First-principles data

[DFT (r2SCAN)] wurtzite GaN (#186), C_Ga-Nᵢ pair: binding energy (positive if they attract) (C_Ga(+1) + N_i(+2) → C_Ga–N_i(+3)) = 1.56 eV, binding energy (positive if they attract) (C_Ga(+1) + N_i(+1) → C_Ga–N_i(+2)) = 1.35 eV, binding energy (positive if they attract) (C_Ga(+1) + N_i(0) → C_Ga–N_i(+1)) = 2.38 eV, binding energy (positive if they attract) (C_Ga(+1) + N_i(-1) → C_Ga–N_i(0)) = 3.61 eV
[hybrid DFT (HSE06)] α-Al2O3 (R-3c), Cl on O's site next to Zn on Al's site (remark: the host may rearrange around Cl_O(-1)): binding energy (positive if they attract) (Fermi level at the conduction band's bottom) = 0.38 eV